Computed values

[vdW-DF-C09] KH (Fm-3m), (110) surface, 7.9 Å film: surface formation energy = 0.4 J/m^2
[LDA] elemental ruthenium, (10-10)-cut slab, about 9 Å thick, with Co for the outermost Ru: near-Fermi-level density of states (DOS, window half-width ≈ 0.2 eV) = 1.377 states/eV per atom, degree of spin polarisation around E_F = -0.23 %, largest atomic spin magnetic moment = 1.354 μ_B